Simulation summary

r²SCAN+rVV10 gives lithium yttrium borohydride in P-42m an average volume per atom of 9.4 Å^3/atom. r²SCAN predicts that Mn2 Pt2 Rh1 in I4/mmm has a net magnetic moment μ of 0.00 μ_B/atom.